Calculated properties

crystal & symmetry & system & functional & remark & result & lab value \\
\hline
SiGe3C4 & P-43m, No. 215 & - & GGA-PBEsol & - & static dielectric constant 10.9 & - \\
4H-SiC & P63mc & -3.6% biaxial strain in the (0001) plane, other dimensions held & GFN1-xTB (tight binding) & - & hole effective mass (harmonic mean over directions) 1.064 m₀; strain energy Es 51.56 meV/atom; average in-plane stress (tensile positive) -21.86 GPa & unstrained SiC (4H, P63mc): hole mass = 1 m_e (300 K) \\
Zr2BaSrO6 & Fm-3m, No. 225 & - & GGA-PBE & - & formation energy per atom -3.29 eV per atom & - \\
AlGa2ScO6 & Cm, No. 8 & at 2.5 GPa & GLLB-SC & doubtful & hole effective mass (harmonic mean over directions) 1.386 m₀ & - \\
Cd2BaCSe & P3m1, No. 156 & - & GGA-PBE & doubtful & VRH shear modulus G 26.19 GPa; E_VRH 66.75 GPa; second-order elastic constant C11 79.25 GPa; second-order elastic constant C12 35.04 GPa; second-order elastic constant C13 31.71 GPa; second-order elastic constant C33 88.35 GPa & - \\
ZrTiSiGe & Pm & - & GGA-PBE & doubtful: it includes the strain energy of another functional's geometry & formation energy per atom -0.50 eV per atom & - \\
titanium dioxide & P4_2/nmc, No. 137 & on the lattice of HfO2 & GGA-PBEsol & - & minimum optical phonon frequency ω_min at the Γ point (imaginary modes negative) -124.1 cm⁻¹ & - \\
zinc-blende hafnium carbide & F-43m, No. 216 & -1.5% uniaxial strain along [001] & GGA-PBEsol & - & density ρ 10.04 g/cm^3; average nearest-neighbour interatomic distance 2.171 Å; minimum distance from C to its nearest neighbors 2.171 Å; longest C–neighbour distance in the first coordination sphere 2.171 Å; average transverse strain 0.726 % & unstrained HfC (rocksalt, Fm-3m): density = 12.3 g/cm³ (298 K) \\